Computed values

Calculations on monoclinic ordered Ta1.5Nb0.5O5 (No. 6) with r²SCAN yield a mean interatomic distance between niobium and its 5 nearest neighbouring atoms of 1.926 Å.
With GGA-PBE, we obtain for Li4Ge4Ta3NbO20 (Pm) a mean interatomic distance between niobium and its 5 nearest neighbouring atoms of 1.963 Å and a mean interatomic distance between tantalum and its 5 nearest neighbouring atoms of 1.969 Å.
Calculations on monoclinic Nb3W3C5 (No. 8) with r²SCAN yield a mean interatomic distance between niobium and its 5 nearest neighbouring atoms of 2.208 Å.
With DFT-LDA, we obtain for orthorhombic TaNbO5 (No. 26) a mean interatomic distance between niobium and its 5 nearest neighbouring atoms of 1.909 Å.